Computed values

Formula & Space group & System & measured & Theory & Remark & Work function [eV] \\
\hline
GeAsSe & - & V_As× defect in a sheet, simulation box of 24 atoms & - & DFT-PBEsol & doubtful & 4.63 \\
cubic RuGe (ruthenium germanide) & Pm3̄m, #221 & (110) facet, slab thickness = 17.2 Å & - & DFT-HSE06 & - & 5.01 \\
PtNiZn2 & Pmmm & (110) surface, 8.6 Å film & - & vdW-DF-cx & - & 4.56 \\
NbWTe4 & Pmn21 & sheet, 2 layers & - & DFT (LDA) & - & 4.98 \\
rhombohedral ZnIn₂S₄ & - & 2D slab, 1-layer slab & - & DFT (LDA) & doubtful & 6.77 \\
W₂Ni₃Si Laves phase (101̄0) surface & - & slab thickness = 4.1 Å & - & DFT-PBE & - & 4.51 \\
NbWS₂Se₂ & - & 2D slab & - & DFT-r2SCAN & doubtful & 5.89 \\
orthorhombic HfTaCrN₃ (hafnium tantalum chromium nitride) & Imm2, #44 & (010) facet, slab thickness = 8.7 Å & - & AM05 & - & 2.77 \\
orthorhombic Ti₂HfCN₂ (010) surface & Imm2, #44 & slab thickness = 6.5 Å & - & DFT-PBE & - & 2.99 \\
Hf₃VSe₈ (hafnium vanadium selenide) & - & As_Se defect (next to 3 Hf) in a sheet, 12.5% As doping & - & DFT-r2SCAN & - & 5.81 \\
tetragonal CuO (copper oxide) & P4₂/mmc, #131 & (101) facet, slab thickness = 12.6 Å & CuO (C2/c): work function = 5.34 eV (photoemission) & DFT-r2SCAN & - & 5.50 \\
AlN & - & neutral N vacancy in a sheet, 32-atom cell & - & optB88-vdW & - & 2.65 \\